SrO-ended SrTiO₃(001)/Cd(0001) interface by r²SCAN+rVV10 with HSE06 band edges → n-type Schottky barrier height 1.04 eV
Ra(110)/Ti₂GaN(0001) interface by r²SCAN+rVV10 → W_sep 1.80 J m⁻², shortest film–substrate distance 3.18 Å, ΔΦ (Ra relative to Ti₂GaN) -2.49 eV
Pbam Y4C5(110) on C2/c SrGeO3(10-1) by r²SCAN+rVV10 (remark: this method failed a lab check: work of separation) → W_sep 1.27 J m⁻²
R-3m Al4C3(0001) on P-3m1 SrMg2Bi2(0001) by r²SCAN+rVV10 with HSE06 band edges → hole barrier from Al₄C₃ into SrMg₂Bi₂ -1.07 eV, electron barrier from SrMg₂Bi₂ into Al₄C₃ 0.51 eV
Zr₂N₂S(0001)/Na₃OCl(100) interface by r²SCAN+rVV10 → W_sep 1.32 J m⁻², shortest film–substrate distance 2.06 Å, dipole-induced potential shift at the interface 2.31 eV
Ni(111) on HfO2(110) (polar orthorhombic hafnia structure) by r²SCAN+rVV10 (remark: this method failed a lab check: a work of adhesion's change between two substrates) → W_sep 1.89 J m⁻², adhesion energy W_ad (capped at twice the metal's surface energy) 1.89 J m⁻², angle of contact 104 degrees
film of SrCN₂(011̄2) on rhombohedral CuAlO₂(011̄2) by r²SCAN+rVV10 with HSE06 band edges → hole barrier from SrCN₂ into CuAlO₂ -0.73 eV, electron barrier from CuAlO₂ into SrCN₂ 0.18 eV
NaF(001)/Zr(0001) interface by r²SCAN+rVV10 with HSE06 band edges → n-type Schottky barrier height 2.04 eV